DFT results

| compound | symmetry | case | theory | remark | result |
|---|---|---|---|---|---|
| OsPt5 | Cmmm | - | HISS | - | volume 14.7 Å³ per atom |
| Cs2KMoF6 | Fm-3m | - | HSE06 | - | highest zone-centre vibration of the computed cell 523.5 cm⁻¹ |
| Ti2Nb3CN4 | P-6m2 | - | PET-OMat-S (machine-learned potential) | - | lowest optical phonon at the zone centre (negative if imaginary) 92.31 cm⁻¹ |
| TaAu2Cu | P4/mmm | - | EAM (force field) | doubtful: it relaxed to a cell whose proportions differ from the given one's by over 8% | lowest optical phonon at the zone centre (negative if imaginary) 75.88 cm⁻¹ |
| SrAlSn | P-6m2 | - | HSE06 | without LO-TO splitting | highest zone-center phonon 329 cm⁻¹ |
| Nb4VZn | Amm2 | - | PET-OMAD-S (machine-learned potential) | - | volume 16.2 Å³ per atom |
| TlCoF6 | R-3 | - | PBEsol+SOC | - | density of states within about 0.2 eV of the Fermi level 0.714 states/eV per atom; largest spin moment on one atom 3.062 μB; largest orbital moment on one atom, in size 0.230 μB |
| Al4ZnGa | P4/mmm | - | TM | doubtful | density of states within about 0.2 eV of the Fermi level 0.367 states/eV per atom |
| Ti5Sn | Cmmm | - | LDA | - | volume 16.7 Å³ per atom |
| MgTlO6Cl | P312 | - | PBEsol | - | elastic constant C33 174.8 GPa; elastic constant C44 13.36 GPa; Poisson's ratio (Hill average) 0.375; longitudinal speed of sound in a polycrystal 5.070 km/s; transverse speed of sound in a polycrystal 2.265 km/s; elastic Debye temperature 342.7 K |
| GaAl3N4 | R-3m | +1.5% uniaxial strain along [1-100], other dimensions held | PBEsol | - | energy relative to the unstrained cell 3.301 meV/atom; uniaxial stress, positive in tension 8.349 GPa |
| Bi2O2BrI | P4mm | - | rev-vdW-DF2 | doubtful | hole mass (harmonic mean over directions) 0.702 m_e |
| Mg2ZnAl6 | C2/m | - | optPBE-vdW | - | volume 18.9 Å³ per atom |
| MgScHf | P3m1 | - | PBEsol | - | resistivity times mean free path, ρλ (mean over directions) 20.00 10⁻¹⁶ Ω m²; resistivity times mean free path, ρλ (in the basal plane) 17.03 10⁻¹⁶ Ω m²; resistivity times mean free path, ρλ (along c) 30.71 10⁻¹⁶ Ω m²; Poisson's ratio (Hill average) 0.262; longitudinal speed of sound in a polycrystal 4.271 km/s; transverse speed of sound in a polycrystal 2.425 km/s |
| ordered Na0.5Li0.5O | P-6m2 | - | OFR2 | - | volume 10.8 Å³ per atom |
| Ag2CuSiSSe3 | Cm | on the lattice of Ag2CdSiSSe3 | r2SCAN | without LO-TO splitting | highest zone-center phonon 424 cm⁻¹ |